Calculated properties

At the r2SCAN-D4/SMD//B3LYP-D4 level, the aqueous cleavage of the Si-O bond of SiF2-O in the ring SiF2O(SiH2O)4 (a cluster model of SiO2) by OH⁻ (3 additional explicit water molecules, 1 M etchant, associative mechanism) (remark: this method missed its lab check) shows a free energy of activation ΔG_act (25 °C, max. rise from reactants or any prior minimum) of 55.1 kJ/mol and a log10(k_Eyring/s⁻¹) per bond at 25 °C with 1 mol/L etchant of 3.1.

According to r²SCAN, a Ga atom (bonded to 4 O; 2.55 Å from the defect) at interstitial H (charge -1; as H on metal; nearest metals Ga at 1.6 Å, Ga at 2.5 Å, Ga at 2.5 Å, In at 2.9 Å and Ga at 3.2 Å) in amorphous InGaO_x (In/Ga = 1/1) (remark: not checked against measurements; a learned potential made the glass; usually not the lowest form at this charge; without the cell's charged background, about 0.2 eV higher per unit of positive charge; with the core hole its sign may differ) has a Ga 1s XPS binding energy shift (initial-state approximation) referenced to the mean of all Ga sites in the defect-free film of -0.12 eV and an initial-state chemical shift of the Ga 1s XPS binding energy from the same atom's defect-free value of -0.08 eV.

According to B3LYP-D4/C-PCM with no outer waters, [Pt(NH3)4]²⁺(aq) (square-planar geometry, singlet state) has a Pt–N(NH3) distance of 2.071 Å.

According to binary-encounter-Bethe (BEB) theory on Hartree-Fock orbitals with an ωB97M-V threshold, gaseous AuMe(CO) (name: carbonyl(methyl)gold) (remark: not checked against measurements; Hartree-Fock's electronic state may differ from DFT's) has an electron-impact ionization rate constant (Maxwellian EEDF, Te = 2 eV) of 2.5e-16 m³/s, an electron-impact ionization rate constant (Maxwellian EEDF, Te = 3 eV) of 2e-15 m³/s, an electron-impact ionization rate constant (Maxwellian EEDF, Te = 5 eV) of 1.3e-14 m³/s and an electron-impact ionization rate constant (Maxwellian EEDF, Te = 10 eV) of 7.2e-14 m³/s.

At the r²SCAN level, an O atom (bonded to 2 Ga and 1 Zn; 3.97 Å from the defect) at interstitial H (charge -1; as H on metal; nearest metals In at 1.9 Å, In at 2.1 Å, In at 2.8 Å, In at 2.8 Å and Zn at 2.9 Å) in low-density non-crystalline InGaZnO4 (mass density 4.75 g/cm³) (remark: not checked against measurements; a learned potential made the glass; the structure isn't a minimum in HSE06; usually not the lowest form at this charge; without the cell's charged background, about 0.2 eV higher per unit of positive charge; with the core hole its sign may differ) shows an O 1s XPS binding energy shift (initial-state approximation) referenced to the mean of all O sites in the defect-free film of 0.20 eV and an initial-state chemical shift of the O 1s XPS binding energy from the same atom's defect-free value of 0.00 eV.

At the optB88-vdW//rev-vdW-DF2 level, the elementary step C2H4* → CH2CH* + H* on C-covered Ir(111) with 3.9 preadsorbed C atoms per nm² (simulation cell of 1.03 nm² in the surface plane) (remark: the same calculation in rev-vdW-DF2 missed its lab check on clean surfaces' barriers; the layer rearranges into a lower form than its reference; the search may have missed a lower arrangement of the layer) shows an Ea of the reverse step, with the products adsorbed apart as the reference of 0.41 eV.

According to rev-vdW-DF2//r2SCAN+rVV10, TiF4/hydroxylated anatase TiO2(001), terminal OH density 4.7 nm⁻² (not dissociated, surface concentration 0.78E14 cm-2) (remark: not checked against measurements; partly dissociated, with a bond stretched by over 18%; the real surface's reconstruction is left out) has an adsorption energy, defined as E(adsorbate/surface) − E(surface) − E(free adsorbate) of -1.01 eV.

At the HSE06 at r2SCAN's lattice level, interstitial O next to interstitial O in β-Si3N4 (P63/m) (charge -2, C1 symmetry, local vibrational mode: the only one found about its light atoms, an asymmetric N-N-Si stretch) (remark: the defect has a further local mode, which wasn't calculated; may lie within the host's longitudinal optical band) shows a harmonic wavenumber of 1212 1/cm.

According to harmonic transition-state theory on RPBE//rev-vdW-DF2, SiHI2(ads) → SiI2(ads) + H(ads) on Si-terminated NiSi2(111) (remark: a reactant or product has no intact minimum) has a log10 of the forward rate constant in s⁻¹ at 200 °C of 7.1, a log10 of the forward rate constant in s⁻¹ at 300 °C of 8.2 and a log10 of the forward rate constant in s⁻¹ at 400 °C of 9.0.

According to rev-vdW-DF2//r2SCAN+rVV10, the reaction Ru(dmbd)(CO)3 → Ru(dmbd)(CO)2* + CO* (Ru(dmbd)(CO)3 = tricarbonyl(2,3-dimethylbutadiene)ruthenium) at a full inhibitor layer of (dimethylamino)trimethylsilane (bound by SiMe3(NMe2) → SiC5H14N* + ½ H2; 1.9 per nm²) on pristine Ru(0001) (lateral cell area: 1.57 nm²) (remark: not checked against measurements; the inhibitors move aside, over an unknown barrier) has a reaction energy before product desorption, relative to the separated reactants of -1.70 eV.

At the RPBE level, vacancy-mediated Mn diffusion on the Ta sublattice in bcc Ta (path: the lowest for long-range travel) (remark: the same calculation in PBEsol missed its lab check) shows a volume of migration, defined as +∂Em/∂p of 4.7 Å³, a minimum ∂Em/∂ε_biax over orientations, (110) plane, tensile strain positive of -56 meV/%, a strain derivative of the migration barrier for biaxial strain in the (110) plane (tensile positive), maximum over orientations of -52 meV/% and a strain derivative of the migration barrier for uniaxial stress along [100] (tensile strain positive) of -13 meV/%.

At the B3LYP-D4/C-PCM level, the intermediate in the aqueous cleavage of the Si-N bond of Si(OH)3-N(CH3)2 (a cluster model of SiCN) by acid hydrolysis with H3O⁺ (3 further explicit waters, etchant at 1 mol/L, associative path; at this point: adduct) shows a Si–N distance to the leaving group of 1.950 Å.

At the transition-state theory on optB88-vdW//r2SCAN+rVV10 level, MoOCl4 adsorbed on a full inhibitor layer of bis(dimethylamino)dimethylsilane (bound by SiMe2(NMe2)2 → SiC4H12N* + C2H6N*; 1.3 per nm²), less one molecule per cell, on pristine W(110) (in-plane cell area 1.48 nm², pressure of the gas 10 Pa) (remark: not checked against measurements; its electronic state is in doubt; with estimated vibrations) shows a log10(θ) at adsorption-desorption equilibrium for the intact molecule, 400 °C, reactions ignored of 0.0.

At the r2SCAN+rVV10 level, a free-standing ZrO2 slab (parent phase: polar orthorhombic Pca21, orientation: (011), cation layers: 8) (polar axis c, positive face has 1 O swapped out for N and negative face gains an equal number of H⁺ per 38 Å² cell) (remark: the same calculation in HSE06 missed its lab check; sensitive to the arrangement of H; the k-mesh can miss a band edge) shows an ionisation energy I from bulk Ev at the surface with positive bound charge of 6.30 eV and an ionization energy from the bulk VBM at the negative polar surface of 6.09 eV.

According to r2SCAN + a Boltzmann size-effect model, CrB-type NbB (single-crystalline, (111) top surface, I ∥ [10-1], specularity parameter p = 0 at all surfaces) (remark: not checked against measurements; its bulk resistivity comes from a calculation that missed its lab check) has a resistivity of a 5 nm wide square wire at 295 K of 40.9 micro-ohm cm, a resistivity of a 10 nm wide square wire at 295 K of 25.8 micro-ohm cm and a resistivity of a 20 nm wide square wire at 295 K of 18.0 micro-ohm cm.

According to HSE06, the point defect V_Zn in B4 ZnO (total magnetic moment 3 μB for q = +1 and 2 μB for q = 0) (remark: other motions may carry the capture; the carrier moves to other atoms on the way, and a lower barrier may exist; such barriers missed their lab check, and real ones can be far lower) has a Marcus barrier for electron capture in charge state +1 of 1.08 eV.